DFT results

Within PBEsol, orthorhombic CsAlSeS in Ama2 (+1% uniaxial strain along [001], other dimensions held) is found to have a strain energy E_s of 0.174 meV/atom and a stress along the uniaxial loading direction (positive for tension) of 0.158 GPa.